DFT results

[DFT-PBEsol] S at the coincidence interface of Mo(110) with O-terminated α-quartz SiO2(0001), one solute atom per 1.19 nm², matched at 17:6 surface cells, rotated by 4.7°, SiO2 strained by -0.9% and -4.3% (remark: the same calculation in r2SCAN missed its lab check; an idealized interface, with no sites tried inside the SiO2; the partner has distorted; the conductor would break within itself first; the fracture surfaces are metastable; the bare oxygen-rich face may have a lower form): change in Griffith work of interfacial separation per solute atom (Rice-Wang, negative if embrittling), solute on the molybdenum fracture surface = -2.07 eV
[HSE06 (partly with r2SCAN force constants) + T-matrix and Boltzmann transport] beta-Si3N4 (space group P63/m), substitutional magnesium on the silicon site, q = -2, defect density 1×10²⁰ cm⁻³, without phonon-carrier scattering (remark: the same calculation in r2SCAN missed its lab check on dopants that give free carriers; this method makes the pure crystal's conductivity far too high): avg. phonon-defect scattering rate (ΔM only, f = 2 THz) = 0.0023 ns⁻¹, avg. phonon-defect scattering rate (ΔM only, f = 3 THz) = 0.016 ns⁻¹, avg. phonon-defect scattering rate (ΔM only, f = 4 THz) = 0.039 ns⁻¹, avg. phonon-defect scattering rate (ΔM only, f = 6 THz) = 0.26 ns⁻¹, avg. phonon-defect scattering rate (ΔM only, f = 8 THz) = 0.95 ns⁻¹, avg. phonon-defect scattering rate (ΔM only, f = 12 THz) = 1.4 ns⁻¹
[PBEsol on rescaled r2SCAN geometries] NiAl (space group Pm-3m), free-standing 1.21 nm thick (110) film, 6 layers of atoms, upper face decorated with ordered hydrogen adatoms (8.6 nm⁻²), J ∥ [001], T = 300 K (remark: not checked against measurements): Sharvin conductance per unit width = 12.5 G₀/nm, area-normalized ballistic conductance = 0.798 ×10¹⁵ S/m², (G_bal/A)/(G_bal/A)_bulk = 0.802, relative conductivity σ/σ_bulk (constant-τ approximation, same τ for both) = 0.610, fraction of the adsorbate-free film's ballistic conductance along the same lattice direction = 0.798
[r2SCAN+rVV10] unsupported (110) nanosheet comprising 6 cationic layers of t-Hf0.5Zr0.5O2 (P42/nmc), Miller indices referred to a 3.6 × 3.6 × 5.2 Å cell, alternating Hf and Zr planes, 1 O each replaced by 2 Cl per surface per 26 Å² cell (remark: not checked against measurements; the film left that phase as it relaxed, and what it became depends on the search): surface excess energy per unit area, averaged over the top and bottom surfaces and referenced to the crystal and free HCl and H2O at 0 K = 1.021 J m-2, relative energy (references: monoclinic P21/c bulk, free HCl and free H2O, 0 K) = 373.5 meV per cation, ΔE_rxn per O exchanged for 2 Cl (clean-slab reference, HCl consumed, H2O formed, negative if favored) = -1.917 eV, size of the vacuum-level shift from one face to the other = 0.00 eV
[PBE0-D3(BJ)] gaseous V(NtBu)(NMe2)3: dipole moment = 0.28 D, orbital energy of the HOMO = -5.79 eV, calculated E_gap (HOMO-LUMO) = 4.82 eV, zero-point vibrational energy (ZPVE) = 978.7 kJ mol⁻¹, molar entropy under standard conditions of pressure, 298 K = 633 J/(mol K), wavenumber of the strongest IR-active mode in the harmonic approximation = 999 cm^-1
[PBEsol (partly with r2SCAN force constants) + T-matrix and Boltzmann transport] alpha-Al2O3 (space group R-3c), Mg on Al's site, charge -1, no free-carrier scattering, 1e20 defects/cm³, averaged over directions (remark: the same calculation in r2SCAN missed its lab check on dopants that give free carriers; the defect's scattering is probably a little low): lattice thermal conductivity suppression (1 − κ_L/κ_L,0) at 300 K = 3.7 %, thermal resistivity increment ΔW (300 K) = 1.1 m K/kW
[DFT (LDA)] wurtzite AlN co-doped with Ca (16.7% of cation sites) and Ti (16.7% of cation sites), (0001) film, -3% epitaxial strain, one Al32Ca8Ti8N48 SQS supercell, single-domain state (remark: not checked against measurements): second-order elastic constant C11 = 306 GPa, second-order elastic constant C12 = 157 GPa, second-order elastic constant C13 = 130 GPa, second-order elastic constant C33 = 297 GPa, second-order elastic constant C44 = 64 GPa
[rev-vdW-DF2] solid Ni(S2CNEt2)2, molecular crystal, space group P21/c, 2 formula units per primitive cell (remark: this method missed its lab check on differences between like compounds): ΔE_ZPE (gas minus crystal) = -2.7 kJ mol⁻¹
[DD-r2SCAN] Si, tellurium at a substitutional site, total magnetic moment 1 μB for q = +1 and 0 μB for q = 0 (remark: such values missed their lab check): vertical emission energy for radiative capture of an electron by the defect in charge state +1 = 0.16 eV, vertical absorption energy for exciting an electron from the defect at charge 0 to the conduction band = 0.19 eV, vertical optical emission energy, defect to valence band, charge 0 before capture = 0.95 eV, E_abs for hole photoemission to the valence band from q = +1 (vertical) = 0.98 eV
[HSE06-D3(BJ)//r2SCAN+rVV10] clean (001) surface of silicon with 2×1 periodicity, reaction Sb (adatom) + Si (top layer) → Sb (top layer) + Si (adatom) (an adatom's exchange into the top layer), surface supercell of 2.36 nm² (remark: not checked against measurements; a bare dimer is flat rather than buckled in some state; other bonds change too): net energy change on reaction, ΔE = 0.17 eV
[r2SCAN+rVV10] initially bare Si0.5Ge0.5(100), with buckled dimers (p(2×2)), after adsorbing 13.1 Br per nm², cell area 1.23 nm² (remark: a rebuilt layer, which a real surface needn't reach; from a provisional projection; one random arrangement of the alloy): ⟨ICOHP⟩ of intact Ge–Ge back bonds, before modification, surface Ge sites taking up 1 added Br = -4.55 eV, mean ICOHP per intact Ge–Ge back bond in the modified surface, surface Ge carrying 1 added Br = -4.96 eV
[rev-vdW-DF2] CO/ScSi(010) (Sc/Si-terminated, axis convention c < a < b) (remark: this method missed its lab check; the program warned about an electronic state): adsorption energy, with more negative values meaning stronger binding = -1.67 eV, formation energy w.r.t. CH4(g) + H2O(g) + H2(g) = 1.08 eV